Computed values

the gas-phase reaction TiCl3(NHEt) → TiCl3(NH2) + C2H4 was studied in ωB97M-V//PBE0-D3(BJ) (remark: not checked against measurements), where its ΔG_r at 500 K and 1 bar equals 0.0 kJ mol⁻¹ and its ΔG_r at 700 K and 1 bar equals -34 kJ mol⁻¹.